tetragonal Mo5CrGa2 [No. 115] by DFT-r2SCAN → plasma frequency 3.71 eV, rms Fermi velocity 4.13 ×10⁵ m/s, resistivity times mean free path 15.4 ×10⁻¹⁶ Ω m², lowest plasma frequency 3.56 eV, highest plasma frequency 3.78 eV, resistivity times mean free path along best axis 14.6 ×10⁻¹⁶ Ω m²
rhombohedral Ca2Pt3Si [No. 166] by DFT-r2SCAN → nearest neighbours (Pt–Si) 2.57 Å, nearest neighbours (Ca–Pt) 2.97 Å
K2MnV2O7 [P-421m] by r2SCAN+U → hole mass (along c) 4.9 m_e
tetragonal Pd5Cu4Au4 [No. 87] by DFT-HSE06 → calculated band gap 0.00 eV
Na2PbTcCl8 [P2/m] by r2SCAN+rVV10 → volume 26.2 Å³ per atom
triclinic NaLa(SeO4)2 [No. 2] by r2SCAN shifted to the HSE06 gap → onset of direct absorption at 1 per μm 6.41 eV, calculated onset above band gap 0.55 eV, onset of direct absorption at 10 per μm 6.91 eV, direct absorption at 589 nm 0.00 per μm, efficiency of an ideal solar cell 0.5 μm thick by direct absorption 0.0 %
tetragonal La2Ni3AgSi4 [No. 115] by DFT-r2SCAN → states at the Fermi level 0.46 per eV per atom
triclinic C9H12LiNO3 [No. 2] by DFT-HSE06 → calculated least direct gap 4.80 eV, calculated band gap with spin-orbit coupling 4.77 eV
monoclinic Ba2CuMgCr2F14 [No. 15] by r2SCAN+U shifted to the HSE06 gap → refractive index at long wavelengths 1.53, electronic permittivity 2.33, refractive index at 589 nm 1.54, birefringence at long wavelengths 0.011, birefringence at 589 nm 0.012, Abbe number 77
tetragonal MgTi2In3 [No. 123] by DFT-r2SCAN → density 6.42 g/cm³
monoclinic NpO3F2 [No. 12] by r2SCAN+rVV10 → hole mass (along b) 6.5 m_e
monoclinic In2S3 (indium(III) sulfide) [No. 12] by r2SCAN+rVV10 → electron effective mass 0.22 electron masses